Computed values

| crystal | symmetry | theory | aggregate compressional wave velocity VP [km/s] | shear sound speed (polycrystalline) [km/s] | θD from the mean sound velocity [K] | measured |
|---|---|---|---|---|---|---|
| tetragonal In4Sb2AsP | P-42m, #111 | PET-OMAD-S (machine-learned potential) | 3.752 | 1.991 | 212.0 | - |
| Si-I | - | GFN1-xTB (tight binding) | 8.308 | 4.697 | 555.2 | longitudinal speed of sound = 8.99 km/s (single crystal), transverse speed of sound = 5.32 km/s (298 K, quasi-isotropic), Debye temperature = 630 K |
| beta-SiC | - | MACE-MPA-0+D3(BJ) (machine-learned potential) | 11.64 | 7.066 | 1067 | longitudinal speed of sound = 11.2 km/s (cubic), Debye temperature = 1200 K (3C); SiC (phase not stated): transverse speed of sound = 7640 m/s (ceramic, density 3.1 g/cm3, acoustic microscopy pulse echo) |
| rock-salt InN | Fm-3m | PET-MAD-S 1.6 (machine-learned potential) | 6.199 | 3.523 | 501.2 | InN (P63mc): Debye temperature = 660 K (calorimetric, fit over narrow temperature range, heat capacity Debye fit) |
| orthorhombic Li9Bi2Sb | Immm, #71 | PBEsol | 3.705 | 2.293 | 287.7 | - |
| cubic GaAs | - | revPBE | 4.541 | 2.740 | 310.7 | longitudinal speed of sound = 5.09 km/s (298 K), transverse speed of sound = 3.35 km/s (300 K), Debye temperature = 344 K (zincblende, 300 K) |
| orthorhombic InGa4P2Sb3 | Imm2, #44 | PET-MAD-S 1.6 (machine-learned potential) | 4.387 | 2.523 | 280.8 | - |
| AlIn3Sb2As2 | Cmm2 | MACE-MPA-0 (machine-learned potential) | 3.836 | 1.987 | 210.5 | - |
| orthorhombic In5AlAs4P2 | Pmm2, #25 | PET-OMat-S (machine-learned potential) | 4.370 | 2.450 | 269.3 | - |
| zinc-blende AlAs | F-43m, #216 | RPBE+D3 | 5.856 | 3.326 | 385.9 | longitudinal speed of sound = 5.7 km/s (approximate, derived from GaAs/AlAs superlattice line frequencies with elastic model, along growth axis, Raman folded acoustic phonons), Debye temperature = 417 K (cubic, 300 K) |
| tetragonal MgCdGe2P4 | I-4, #82 | vdW-DF-cx | 5.335 | 2.897 | 339.0 | - |
| monoclinic In4GaAlAs2P4 | Cm, #8 | PET-OMAD-S (machine-learned potential) | 4.794 | 2.602 | 297.7 | - |
| Rb2PtI6 | Fm-3m | PBEsol | 1.940 | 1.027 | 101.3 | - |
| Al5SbPAs3 | Cm | PET-MAD-S 1.6 (machine-learned potential) | 5.689 | 3.269 | 376.8 | - |
| cubic CaMg3Se4 | Pm-3m, #221 | PBEsol | 5.274 | 3.124 | 369.5 | - |
| cubic Ti4Pt4SnPb3 | P-43m, #215 | PBEsol | 4.192 | 2.055 | 252.4 | - |
| orthorhombic SnSi2Ge3 | Cmc21, #36 | GFN1-xTB (tight binding) | 5.199 | 2.744 | 314.9 | - |
| rock-salt CaTe | - | PBEsol | 4.088 | 2.387 | 250.2 | - |
| zinc-blende SiGe | F-43m, #216 | GFN1-xTB (tight binding) | 5.952 | 3.278 | 381.7 | - |
| monoclinic AlIn3PAs2Sb | Pm, #6 | MACE-MPA-0 (machine-learned potential) | 4.199 | 2.176 | 237.4 | - |
| rock-salt CdO | - | PBE | 4.859 | 2.376 | 333.3 | Debye temperature = 255 K (NaCl type, 298 K, diffraction, X-ray Debye-Waller factors) |
| orthorhombic In6P2Sb3As | Pmm2, #25 | SevenNet-l3i5 (machine-learned potential) | 3.652 | 1.912 | 200.9 | - |
| cubic Cs4I3Br | Im-3m, #229 | AM05 | 2.212 | 1.290 | 118.6 | - |
| monoclinic GaAl3PSb3 | Pm, #6 | PBEsol | 4.876 | 2.720 | 301.8 | - |